Computed values

At the optB88-vdW//r2SCAN+rVV10 level, the reaction O-H* + RuCpEt(CO)2 → O-Ru(C5H5)(CO)2* + C2H6 (RuCpEt(CO)2 = dicarbonyl(cyclopentadienyl)(ethyl)ruthenium) at a full inhibitor layer of (dimethylamino)trimethylsilane (bound by SiMe3(NMe2) + H* → SiC3H9* + C2H7N; 2.8 per nm²), less one molecule per cell, on amorphous SiO2 surface with an OH density of 4.1 nm⁻² (1.45 nm² cell) (remark: not checked against measurements; a spectator ligand has slipped on or left its metal; one patch of a glass that a learned potential made; the slab has a lower form) shows an apparent barrier (transition state vs. separated reactants) of 1.76 eV, an ETS − EIS, with the adsorbed state as initial state (IS) of 2.71 eV and a ΔETS = ETS(with inhibitor) − ETS(without inhibitor), best site on each surface of 1.92 eV.